DFT results

[RPBE on rescaled r2SCAN geometries] Cu in Fm-3m, Ru-H pair (Ru on Cu's site and interstitial H), 108-site supercell, 1.69 Å apart, sharing 3 host neighbours, H beside 3 Cu (remark: not checked against measurements): E_bind (> 0 attractive, < 0 repulsive) = 0.159 eV